DFT results

TiAl3-type NbGa3
functional: vdW-DF-cx
total magnetic moment per atom: 0.0 μ_B/atom

Nb2Ru3Cd (P-3m1, No. 164)
functional: r2SCAN meta-GGA
total magnetic moment per atom: 0.0 μ_B/atom

InAl2N3 (Cmc21, No. 36)
functional: r2SCAN meta-GGA
total magnetic moment per atom: 0.0 μ_B/atom

GaOF (Pmn21)
functional: r2SCAN meta-GGA
total magnetic moment per atom: 0.0 μ_B/atom

TiVGaC (P-3m1, No. 164)
functional: r2SCAN meta-GGA
total magnetic moment per atom: 0.0 μ_B/atom

TbB2C2 (P4/mbm, No. 127)
functional: r2SCAN meta-GGA
remark: 4f moments left out
total magnetic moment per atom: 0.0 μ_B/atom

ErAuAl4Ge2 (R-3m)
functional: r2SCAN meta-GGA
remark: 4f moments left out
total magnetic moment per atom: 0.0 μ_B/atom

CsTiVF6 (Imma, No. 74)
functional: r2SCANh
total magnetic moment per atom: 0.4 μ_B/atom

Nb3Te4Se2 (C2/m)
functional: r2SCAN+rVV10
total magnetic moment per atom: 0.0 μ_B/atom

SrNi4Cu8 (I4/mmm, No. 139)
functional: r2SCAN meta-GGA
total magnetic moment per atom: 0.0 μ_B/atom

LiLaSe2 (R-3m, No. 166)
functional: r2SCAN meta-GGA
total magnetic moment per atom: 0.0 μ_B/atom

SnTa2Se4 (Imm2, No. 44)
functional: r2SCAN+rVV10
total magnetic moment per atom: 0.0 μ_B/atom

Sr3CdO4 (Pm-3m, No. 221)
functional: r2SCAN+rVV10
total magnetic moment per atom: 0.0 μ_B/atom

Ba3V2O7 (I4/mmm, No. 139)
functional: HSE06 hybrid DFT
total magnetic moment per atom: 0.0 μ_B/atom

Sn4Sb2P (R-3m, No. 166)
functional: r2SCAN+rVV10
total magnetic moment per atom: 0.0 μ_B/atom

Li2SrBr4 (C2/m, No. 12)
functional: r2SCAN+rVV10
total magnetic moment per atom: 0.0 μ_B/atom

Zr2CuSb3 (P-4m2, No. 115)
functional: r2SCAN+rVV10
total magnetic moment per atom: 0.0 μ_B/atom

Y3CSb (P4/mbm, No. 127)
functional: rev-vdW-DF2
total magnetic moment per atom: 0.0 μ_B/atom

HfV3O9 (Cc, No. 9)
functional: r2SCAN+U
remark: the magnetic order is undecided
total magnetic moment per atom: 0.1 μ_B/atom

CoNiSi4 (P4/mmm, No. 123)
functional: r2SCAN meta-GGA
total magnetic moment per atom: 0.0 μ_B/atom

Hg2SiF5 (P21/m, No. 11)
functional: r2SCAN+rVV10
total magnetic moment per atom: 0.0 μ_B/atom

Tm2Te3 (Fddd, No. 70)
functional: r2SCAN+rVV10
remark: 4f moments left out
total magnetic moment per atom: 0.0 μ_B/atom

Ge3AsP2 (C2/m, No. 12)
functional: r2SCAN meta-GGA
total magnetic moment per atom: 0.0 μ_B/atom

Ba2Tl3Sn (P3m1, No. 156)
functional: r2SCAN meta-GGA
total magnetic moment per atom: 0.0 μ_B/atom